DFT results

Task: estimate the r2SCAN+rVV10 result for the Sr(111)–CuAl2-structured Ta2B(101) interface.
Answer: work of separation 2.04 J/m², work of adhesion (at most twice the metal's surface energy) 0.86 J/m², contact angle 0 degrees and spacing 2.34 Å

Task: estimate the r2SCAN+rVV10 result for TiAl(101) on S-ended Ti2SC(0001) (211 MAX structure).
Answer: work of separation 2.90 J/m², work of adhesion (at most twice the metal's surface energy) 2.90 J/m², contact angle 65 degrees and spacing 1.90 Å

Q: What does r2SCAN+rVV10 give for the tetragonal WO3(001)/pyroxene-type BiGaO3(001) interface?
A: The work of separation is 1.43 J/m², the shortest distance across is 2.01 Å and the interface dipole is 0.16 eV.

Q: What does r2SCAN+rVV10 give for Ca(001) on Al-ended Ti2AlC(0001) (211 MAX structure)?
A: The work of separation is 1.35 J/m², the work of adhesion (at most twice the metal's surface energy) is 1.10 J/m², the contact angle is 0 degrees and the spacing is 2.68 Å.